{"formula": "Cu₂GeMgSe₄", "sg": "No. 121", "case": "neutral copper on the magnesium site (Cu_Mg), 32-atom cell, from the pure elements", "xc": "PBEsol", "E_form [eV]": 2.0}